Simulation summary

We ran DFT-PBEsol on Cd2SnPbGe2P2As2 [P1] (-1.6% biaxial strain in the (100) plane) and found that its density of states N(E) averaged over approximately EF ± 0.2 eV is 0.119 states/eV per atom, its strain energy Es is 3.416 meV/atom and its avg. in-plane stress (+ = tension) is -1.415 GPa.
We ran SOGGA on MgLa2Y [P4mm] (+0.8% biaxial strain in the (001) plane) and found that its density of states N(E) averaged over approximately EF ± 0.2 eV is 1.228 states/eV per atom, its avg. Fermi velocity vF is 2.897 10⁵ m/s, its strain energy Es is 0.287 meV/atom and its avg. in-plane stress (+ = tension) is 0.218 GPa.
When Ti6AlSb2 [P-62m] is calculated with BLYP, the density of states N(E) averaged over approximately EF ± 0.2 eV is 0.490 states/eV per atom.
When Rh2CdHg3 [Cmmm] is calculated with DFT-r2SCAN, the density of states N(E) averaged over approximately EF ± 0.2 eV is 0.347 states/eV per atom.
When ZrIrCuIn [F-43m] is calculated with AM05, the density of states N(E) averaged over approximately EF ± 0.2 eV is 0.709 states/eV per atom and the avg. Fermi velocity vF is 3.698 10⁵ m/s.
When NaK4NBr2 [R-3m] is calculated with vdW-DF-C09, the density of states N(E) averaged over approximately EF ± 0.2 eV is 0.498 states/eV per atom.
We ran HSE12+SOC on Sr2ZrAlO6 [Fm-3m] and found that its density of states N(E) averaged over approximately EF ± 0.2 eV is 0.341 states/eV per atom.
When GeSi8C [R3m] (+1.5% biaxial strain in the (10-10) plane) is calculated with TM, the density of states N(E) averaged over approximately EF ± 0.2 eV is 0.069 states/eV per atom.
When Ta3ZrW2 [P4/mmm] is calculated with DFT (LDA), the density of states N(E) averaged over approximately EF ± 0.2 eV is 0.944 states/eV per atom.
We ran DFT (LDA) on MgZr3 [P63/mmc] (remark: doubtful: the average over energy may be far from the value at the Fermi level itself, and can even change the other way) and found that its density of states N(E) averaged over approximately EF ± 0.2 eV is 1.163 states/eV per atom.
We ran TPSS on Ta2CrIr [P4/mmm] and found that its density of states N(E) averaged over approximately EF ± 0.2 eV is 0.690 states/eV per atom and its avg. Fermi velocity vF is 3.824 10⁵ m/s.
When beta-ZrSi [Cmcm] (+3% biaxial strain in the (010) plane) is calculated with HISS, the density of states N(E) averaged over approximately EF ± 0.2 eV is 0.245 states/eV per atom, the strain energy Es is 34.02 meV/atom and the avg. in-plane stress (+ = tension) is 9.720 GPa.
When 1T-vanadium diselenide (ε_[0001] = +2%, uniaxial) is calculated with MGGAC, the density of states N(E) averaged over approximately EF ± 0.2 eV is 0.517 states/eV per atom, the avg. Fermi velocity vF is 1.937 10⁵ m/s, the spin polarization near EF is 84.88 % and the largest single-site spin moment (m_max) is 1.383 μB.
We ran r2SCAN+D3(BJ) on Zr3S5Te [P3m1] (at 6 GPa) and found that its density of states N(E) averaged over approximately EF ± 0.2 eV is 0.200 states/eV per atom.
When BaRhCoP2 [I-4m2] (constrained to the BaRhCoAs2 lattice) is calculated with DFT-HSE06, the density of states N(E) averaged over approximately EF ± 0.2 eV is 0.375 states/eV per atom, the spin polarization near EF is 37.76 % and the largest single-site spin moment (m_max) is 1.398 μB.
When Ru2TaNbN4 [P3m1] (constrained to the Ti2TaNbN4 lattice) is calculated with v2-sregTM, the density of states N(E) averaged over approximately EF ± 0.2 eV is 0.503 states/eV per atom.
We ran r2SCAN+rVV10 on SrCoSi6 [P4/mmm] and found that its density of states N(E) averaged over approximately EF ± 0.2 eV is 0.247 states/eV per atom.
We ran vdW-DF-cx on ruthenium diboride [Pmmn] (+0.5% isotropic strain within the (100) plane) and found that its density of states N(E) averaged over approximately EF ± 0.2 eV is 0.211 states/eV per atom, its strain energy Es is 0.842 meV/atom and its avg. in-plane stress (+ = tension) is 3.303 GPa.
We ran DFT (LDA) on HfNb2WN4 [Pmm2] and found that its density of states N(E) averaged over approximately EF ± 0.2 eV is 0.232 states/eV per atom.
When CeCoGe3 [I4mm] (ε_[100] = -0.5%, uniaxial) is calculated with r2SCAN+SOC, the density of states N(E) averaged over approximately EF ± 0.2 eV is 1.200 states/eV per atom, the strain energy Es is 0.221 meV/atom and the uniaxial stress (tension positive) is -0.785 GPa.
When ZrTaAl [Imma] is calculated with r2SCAN+SOC, the density of states N(E) averaged over approximately EF ± 0.2 eV is 0.883 states/eV per atom.
When MnAuNi [I4mm] is calculated with DFT-r2SCAN (remark: not the ground state), the density of states N(E) averaged over approximately EF ± 0.2 eV is 0.487 states/eV per atom, the avg. Fermi velocity vF is 4.891 10⁵ m/s, the spin polarization near EF is -35.62 % and the largest single-site spin moment (m_max) is 3.902 μB.
When MgAlIn2 [I-4m2] is calculated with DFT-PBEsol, the density of states N(E) averaged over approximately EF ± 0.2 eV is 0.404 states/eV per atom, the avg. Fermi velocity vF is 12.52 10⁵ m/s, the G_Hill is 13.03 GPa, the polycrystalline Young's modulus (Hill) is 35.95 GPa, the elastic stiffness constant C11 is 64.97 GPa and the elastic stiffness constant C12 is 40.16 GPa.
When D022 TaNi3 [I4/mmm] (+2.4% isotropic strain within the (100) plane) is calculated with DFT-HSE06, the density of states N(E) averaged over approximately EF ± 0.2 eV is 0.258 states/eV per atom, the avg. Fermi velocity vF is 6.324 10⁵ m/s, the strain energy Es is 11.93 meV/atom and the avg. in-plane stress (+ = tension) is 6.217 GPa.
We ran DFT (LDA) on MgZr2Al [P4/mmm] and found that its density of states N(E) averaged over approximately EF ± 0.2 eV is 0.851 states/eV per atom and its avg. Fermi velocity vF is 3.194 10⁵ m/s.
Measurements on unstrained MnAl (τ, P4/mmm) find an ordered moment of 1.94 μB (for Mn). When manganese aluminum [Pm-3m] (-1% isotropic strain within the (111) plane) is calculated with TPSS, the density of states N(E) averaged over approximately EF ± 0.2 eV is 0.683 states/eV per atom, the avg. Fermi velocity vF is 4.343 10⁵ m/s, the spin polarization near EF is -32.63 % and the largest single-site spin moment (m_max) is 2.952 μB.
We ran rSCAN on CoN [F-43m] (at 3 GPa) and found that its density of states N(E) averaged over approximately EF ± 0.2 eV is 0.707 states/eV per atom and its avg. Fermi velocity vF is 5.055 10⁵ m/s.
We ran DFT-HSE06 on RuCoNiAl3 [P4mm] (-1% isotropic strain within the (001) plane) and found that its density of states N(E) averaged over approximately EF ± 0.2 eV is 0.205 states/eV per atom, its strain energy Es is 3.072 meV/atom and its avg. in-plane stress (+ = tension) is -4.021 GPa.
When Pt2Ni2CuRu3 [Fmmm] (+2% equibiaxial strain in (001), other strain components zero) is calculated with DFT-PBEsol, the density of states N(E) averaged over approximately EF ± 0.2 eV is 1.639 states/eV per atom, the strain energy Es is 18.42 meV/atom and the avg. in-plane stress (+ = tension) is 10.69 GPa.
When Si5C3Ge2 [I-4m2] (-1.6% biaxial strain in the (001) plane) is calculated with DFT-PBEsol, the density of states N(E) averaged over approximately EF ± 0.2 eV is 0.206 states/eV per atom and the avg. in-plane stress (+ = tension) is -3.844 GPa.
We ran optB88-vdW on Hf2ZrSeTe5 [P3m1] (at 6 GPa) and found that its density of states N(E) averaged over approximately EF ± 0.2 eV is 0.259 states/eV per atom.
We ran DFT (LDA) on GeSi6C [R3m] (at 5 GPa) and found that its density of states N(E) averaged over approximately EF ± 0.2 eV is 0.073 states/eV per atom.